First-principles data

formula  space group  case  method  remark  surface energy σ [J m⁻²]
Re3Ni (0001)  P63/mmc  8.7 Å film  optB88-vdW  doubtful: it includes the strain energy of another functional's geometry  3.16